Crystal & Space group & Functional & Formation energy from the elements [eV per atom] & experiment \\
\hline
Pt$_8$CsSi$_8$ & No. 88 & DFT-r2SCAN & -0.65 & - \\
VNiNaO$_4$ & No. 91 & DFT-r2SCAN & -2.12 & - \\
Ta$_3$Sb$_5$O$_{16}$ & No. 2 & DFT-r2SCAN & -2.19 & - \\
CdNH$_3$F$_2$ & No. 160 & r²SCAN+D4 & -1.25 & - \\
Al$_3$La$_4$O$_{10}$ & No. 139 & DFT-r2SCAN & -3.52 & - \\
V$_2$O$_5$ & No. 62 & r²SCAN+U+rVV10 & -2.21 & V2O5 (Pmmn): formation enthalpy = -373 kcal/mol (298 K) \\
MoK$_3$O$_5$ & No. 156 & r²SCAN+U & -1.98 & - \\
Sc2Ni2In & Immm & DFT-r2SCAN & -0.50 & - \\
RuTeSe & No. 198 & r²SCAN+rVV10 & -0.46 & - \\
GdSAt & No. 59 & r²SCAN+rVV10 & -1.91 & - \\
NiMg$_3$Li$_2$ & No. 164 & DFT-r2SCAN & -0.04 & - \\
InCuPt$_2$Hf$_3$Ge$_2$ & No. 156 & DFT-r2SCAN & -0.79 & - \\